First-principles data

Compound; Space group; Case; Method; Remark; Result
rhombohedral AlLaO₃; -; complex formed by Hf substituting for Al and a vacancy on the O sublattice (Hf_Al–V_O); HSE06; -; "binding energy (positive if they attract) (Fermi level at the conduction band's bottom) 0.79 eV; binding energy (positive if they attract) (between neutral defects) 0.51 eV"
monoclinic ZrO2; P21/c; N on O's site next to Si on Zr's site; HSE06; some electrons of Si_Zr(-2) may be the host's own; binding energy (positive if they attract) (Fermi level at the conduction band's bottom) -0.51 eV